With DFT (r2SCAN), we obtain for a substitutional palladium impurity at the indium site (PdIn) in indium phosphide (total magnetization (μB): 2 for q = +1, 3 for q = 0) (remark: the same atoms are lower as another defect; the spin is unsure) a mass-weighted structural difference ΔQ = (Σ m_i ΔR_i²)^½ between charge states +1 and 0 of 1.52 amu^½ Å and a max. atomic displacement, +1/0 of 0.06 Å.

Calculations on a (111)-oriented aluminum phosphide surface [No. 216] (top P atom on the P termination, 19.0 Å thick (1×1) slab with opposite Al and P terminations, cut between layers 2.37 Å apart and relaxed) with DFT (r2SCAN) (remark: may depend on the slab's thickness) yield an outward relaxation relative to the bulk-terminated position of -0.09 Å, an in-plane displacement from the bulk position of 0.00 Å, a q_Bader of -1.68 e, a nearest P–Al separation of 2.329 Å and an atomic magnetic moment of 0.15 μ_B.